the gas-phase dissociation FeF2(CO)⁺ → FeF(CO)⁺ + F / ωB97M-V//ωB97X-D3(BJ) (remark: not checked against measurements) / dissociation energy at 0 K 2.85 eV
an isolated pair of neutral Li and Mn atoms, lowest electronic state found, relative to the separate atoms / scalar-relativistic LDA (remark: not checked against measurements) / interaction energy (0.3 Å apart) 700.8 eV / interaction energy (0.35 Å apart) 474.8 eV / interaction energy (0.4 Å apart) 333.2 eV / interaction energy (0.45 Å apart) 241.5 eV / interaction energy (0.5 Å apart) 179.9 eV / interaction energy (0.6 Å apart) 105.1 eV
amorphous indium gallium zinc oxide with an atomic ratio of In:Ga:Zn = 2:3:1, O atom (bonded to 2 In and 1 Zn; 3.75 Å from the defect) at interstitial H (charge -1; as a hydroxyl; nearest metals Ga at 2.5 Å, In at 2.5 Å, Ga at 2.6 Å, Ga at 3.0 Å and Ga at 3.0 Å) / r2SCAN meta-GGA (remark: not checked against measurements; a learned potential made the glass; it may ionize in a larger cell; metals trap two of the electrons, and in HSE06 such forms are almost never as stable as charge +1; without the cell's charged background, about 0.2 eV higher per unit of positive charge; with the core hole its sign may differ) / initial-state O 1s binding-energy shift (relative to its element's mean in the defect-free film) -0.69 eV / initial-state O 1s binding-energy shift (relative to the same atom without the defect) -0.02 eV
the gas-phase dissociation Hdmpd → (CH3)2CCHC(CH2)2 + H, parent molecule: 2,4-dimethyl-1,3-pentadiene / r2SCAN-D4//ωB97X-D3(BJ) (remark: not checked against measurements) / bond dissociation energy at 0 K 3.51 eV